{"formula": "TaNb8 (100)", "sg": "No. 139", "case": "19.6 Å thick layer", "xc": "r2SCAN", "nearest-neighbor distance averaged over all atoms [Å]": 2.814, "film thickness (nucleus to nucleus) [Å]": 17.85, "shortest interatomic distance d_min [Å]": 2.740}
{"formula": "Ca3FeN3", "sg": "P63/m", "case": "neutral Ca interstitial, 28-atom cell", "xc": "BEEF-vdW", "electronic DOS in a window of about ±0.4 eV centered on the Fermi energy [states/eV per atom]": 0.247, "M_tot per cell [μ_B]": 0.000, "maximum local spin moment [μ_B]": 2.840}